Computed values

compound & space group & system & functional & remark & result \\
\hline
β-Ga$_2$O$_3$ & C2/m & complex of O-site F and Ga-site Fe, charge +1, spin 5/2, on the O site with 3 Ga at a mean 1.91 Å and the Ga site with 6 O at a mean 2.00 Å, about C1 symmetry, nucleus: O with 3 Ga at 1.89 to 2.05 Å and 1 Fe at 2.10 Å, 2.1 Å from the atom with the most spin & DFT-HSE06 & - & ¹⁷O A$_{iso}$ -9.25 MHz; anisotropic ¹⁷O hyperfine coupling constant b (A∥ = a + 2b) -2.42 MHz; ¹⁷O C$_Q$ -2.48 MHz; asymmetry parameter of the electric-field-gradient (EFG) tensor 0.49; site spin magnetisation (Voronoi-cell integration) 0.075 electrons; net s-electron spin within the atom's projector augmented-wave sphere 0.006 electrons \\
amorphous Ga-Zn oxide (Ga:Zn = 5:1) & - & O atom (bonded to 3 Ga; 3.00 Å from the defect) at an O vacancy (charge +2; the missing O was bonded to 3 Ga; nearest metals Ga at 2.1 Å, Ga at 2.6 Å, Ga at 2.7 Å, Ga at 2.9 Å and Ga at 3.8 Å) & LAK on r²SCAN geometries & such values missed their lab check; a learned potential made the glass; includes a lasting rearrangement of the glass & ¹⁷O quadrupole coupling C_Q (eQV_zz/h) 4.04 MHz \\
beta-Si$_3$N$_4$ & - & complex of Si-site Hf and antisite Si on the N sublattice, charge -2, spin 1/2, on the N site with 3 Si at a mean 1.74 Å, about C1 symmetry, nucleus: N with 3 Si at 1.70 to 1.83 Å, 2.73 Å from the atom with the most spin & DFT-HSE06 & - & ¹⁴N A-tensor eigenvalue of smallest magnitude 1.07 MHz; principal component of A(¹⁴N) with the second-largest magnitude 1.23 MHz; ¹⁴N HFC tensor principal value of greatest magnitude 5.41 MHz; core polarisation term of the ¹⁴N isotropic HFCC -1.21 MHz \\
a-InGaZnO$_4$ terminated by OH at an areal density of 6.9 nm⁻² & - & band of the bend of OH bonded to Ga (mixed with the bend of OH bonded to two Zn; one mode per cell) at the reacting site before the step O-H* + O-SiH3* → (O)2SiH2* + H2 (earlier: SiH3(NiPr2) binds at O-H and loses NiPr2 as HNiPr2), cell area 1.2 nm² & DFT-PBEsol & such values missed their lab check in r2SCAN+rVV10; one small patch, and a learned potential made the glass & ν̃_harm 824 cm-1 \\
GaN(0001), with three F for every four top Ga atoms & - & ligand transfer F* + Hhfac → hfac* + HF, which hands hfac to a top Ga atom (originally bonded to 3 N and 3 F), 1.40 nm² cell & RPBE//r²SCAN+rVV10 & not checked against measurements; other bonds change too; the polar slab has an unscreened field & reactant adsorption energy before reaction (negative means binding) 0.27 eV; E$_{rxn}$, isolated reactants to isolated products 0.29 eV; reaction energy from the separated reactants to the adsorbed products, before desorption -0.43 eV; energy change on desorption of the gaseous product 0.73 eV \\
the aqueous cleavage of the Si-N bond of Si(NHSiH3)2(NH2)-NHSiH3 (a cluster model of silicon nitride) by two HF & - & 3 further explicit waters, etchant at 1 mol/L, its parts already together, associative path & ωB97M-V/C-PCM//B3LYP-D4 & this method missed its lab check & G(reactant complex) − G(separated reactants) at 25 °C -11.2 kJ/mol; Gibbs free energy of the first transition state (Si-F bond formation and H transfer) relative to the separated reactants at 25 °C 23.7 kJ/mol; ΔG for forming the first intermediate, an adduct, from the separate reactants at 25 °C -36.0 kJ/mol; Gibbs free energy of TS2 (2 H transfers) relative to the separated reactants at 25 °C -20.8 kJ/mol; ΔG(separated reactants → adduct Int2) at 25 °C -33.6 kJ/mol; TS3 free energy vs. free reactants (Si-N bond rupture, 25 °C) -2.2 kJ/mol \\
α-quartz SiO$_2$ & - & complex of Si-site Zr and an O interstitial, charge +1, spin 1/2, about C1 symmetry, nucleus: Zr with 6 O at 1.89 to 2.52 Å, part of the defect, 2.32 Å from the atom with the most spin & DFT-HSE06 & the isotropic part is numerically unsure by about 3 MHz; the isotropic part lacks core polarization & A(⁹¹Zr) principal value (smallest in magnitude) 1.99 MHz; ⁹¹Zr hyperfine interaction tensor eigenvalue of second-largest magnitude 3.09 MHz; ⁹¹Zr hyperfine interaction tensor eigenvalue of greatest magnitude 3.27 MHz \\
Al$_2$O$_3$ (amorphous, 7.2 surface OH per nm²) & - & Zr atom (bonded to 4 N, and to O of the surface) of intact adsorbed Zr(NEtMe)4, coverage = 0.45/nm2 & r²SCAN ΔSCF on r²SCAN+rVV10 geometries & not checked against measurements; one small patch, and a learned potential made the glass; the surface is metastable, as it has a lower form; at best metastable, as a reacted form is lower; a bond of the surface opens; less sure for a transition metal in a compound & core-level Zr 3d5/2 binding-energy shift (relative to Zr bonded to 4 N in gaseous Zr(NEtMe)4) 0.79 eV; initial-state part of the Zr 3d5/2 shift (relative to Zr bonded to 4 N in gaseous Zr(NEtMe)4) 1.44 eV; final-state (screening) part of the Zr 3d5/2 shift (relative to Zr bonded to 4 N in gaseous Zr(NEtMe)4) -0.65 eV \\